Computed values

We ran hybrid DFT (HSE06) on an Y–W defect pair (Y_Zr–W_Hf) in HfO₄Zr (Pc) (polar orthorhombic phase, Hf and Zr in alternate (001) planes, charge -1, spin 1, about C1 symmetry, nucleus: Zr with 7 O at 2.04 to 2.25 Å, 3.44 Å from the atom with the most spin) (remark: hardly checked against measurements for such a metal; the isotropic part is numerically unsure by about 3 MHz; the isotropic part lacks core polarization) and found that its isotropic ⁹¹Zr HFCC is -6.43 MHz.
When a N–F defect pair (N_O–F_O) in monoclinic O₂Zr (charge -1, spin 1/2, on the O site with 4 Zr at a mean 2.21 Å and the O site with 3 Zr at a mean 2.09 Å, about C1 symmetry, nucleus: Zr with 7 O at 2.05 to 2.30 Å, 3.3 Å from the atom with the most spin) is calculated with hybrid DFT (HSE06) (remark: hardly checked against measurements for such a metal; much of the isotropic part may be the PAW potential's error; the isotropic part is numerically unsure by about 3 MHz; the orbital term is left out, and may be large; the isotropic part lacks core polarization), the isotropic ⁹¹Zr HFCC is 13.2 MHz.